YLa (11-20) surface (P-6m2, #187), slab thickness = 7.1 Å | PBE | average DOS within approximately ±0.2 eV of the Fermi level 1.541 states/eV per atom
PtLi2 (11-20) surface (P6/mmm, #191), slab thickness = 10.4 Å | PBE | average DOS within approximately ±0.2 eV of the Fermi level 0.258 states/eV per atom